DFT results

[transition-state theory on r2SCAN+rVV10] hydroxylated α-cristobalite SiO₂(101) with 4.9 single silanols per nm², reaction O-WF5* + AlEt3 → O-WEtF4* + AlEt2F (ligand swap with a co-reactant; following O-H* + WF6 → O-WF5* + HF; the grafted W is bonded to one O of the surface), lateral cell area of 1.63 nm² (remark: not checked against measurements; the products lie above the transition state): log10(k/s⁻¹) from the adsorbed state at 100 °C = 5.7, log10(k/s⁻¹) from the adsorbed state at 200 °C = 7.0, log10(k/s⁻¹) from the adsorbed state at 300 °C = 7.8, log10(k/s⁻¹) from the adsorbed state at 400 °C = 8.4